Computed values

Sr2Pt3Zn6, (10-10)-oriented slab, ~13 Å thick, indexed on the ordered crystal's axes by HSE06 hybrid DFT → work function φ 3.24 eV
MnS2 (space group P-3m1) by rVV10+SOC → mean density of states in a window of roughly ±0.2 eV centred on EF 0.361 states/eV per atom, largest atomic spin magnetic moment 2.848 μB, largest absolute orbital contribution to an atom's magnetic moment 0.002 μB [measured: MnS2 (pyrite, Pa-3): ordered moment = 5 μB (for Mn)]